isolated Ir adatom on Cu(110) under 3% biaxial compressive strain by transition-state theory on PBEsol with r2SCAN+rVV10's prefactor (remark: not checked against measurements; the adatom is metastable, as it's lower once it enters or rearranges the surface; the adatom is partly embedded, or the surface buckles under it; the prefactor is assumed, and may be tenfold off; only a scale, as the barrier is under 3 kT) -> kex per path, adatom ↔ surface atom (T = 25 °C) 2.9e+11 s⁻¹, kex per path, adatom ↔ surface atom (T = 100 °C) 5.1e+11 s⁻¹, kex per path, adatom ↔ surface atom (T = 250 °C) 9.7e+11 s⁻¹, kex per path, adatom ↔ surface atom (T = 400 °C) 1.4e+12 s⁻¹
C on O's site with added H near the interface of amorphous SiO2 on amorphous InGaZnO4, 6.4 Å into the amorphous InGaZnO4 from interface 2 by TASK (remark: one site in one model; one charge is only metastable; includes a wider rearrangement of the stack; an unsure charge correction; its depth differs with its charge; the same calculation in HSE06 missed its lab check) -> trap energy ET − EV for the +5/+4 transition, with respect to the a-InGaZnO4 valence band 3.58 eV